DFT results

At the HSE06 ΔSCF on r²SCAN+rVV10 geometries level, a Hf atom (in C4H13HfN2O; bonded to O and 2 N, and to 2 O of the surface) of the adsorbed product of the step O-Hf(NMe2)3* + H2O → O-Hf(NMe2)2(OH)* + HNMe2 (earlier: Hf(NMe2)4 binds at O-H and loses NMe2 as HNMe2) on hydroxylated monoclinic HfO2(-111) surface (2.3 terminal OH/nm², 2.3 bridging OH/nm²) (coverage 0.76 × 10¹⁴ cm⁻²) (remark: its lab check passed, but had no case like this; the product may have lower forms; less sure for a transition metal in a compound) shows a core-level Hf 4f7/2 binding-energy shift (relative to the substrate's own line) of -0.38 eV.